First-principles data

amorphous In-Ga mixed oxide with a molar In-to-Ga ratio of 1:2, Ga atom (bonded to 4 O; 3.37 Å from the defect) at an O vacancy holding one H (charge -1; as H on metal; the missing O was bonded to 1 In and 3 Ga; nearest metals Ga at 1.7 Å, Ga at 1.9 Å, Ga at 2.2 Å, In at 2.5 Å and Ga at 3.4 Å); HSE06 on r²SCAN geometries (remark: such values missed their lab check; a learned potential made the glass; it may ionize in a larger cell; metals trap two of the electrons, and in HSE06 such forms are almost never as stable as charge +1); ⁷¹Ga QCC (C_Q) -16.8 MHz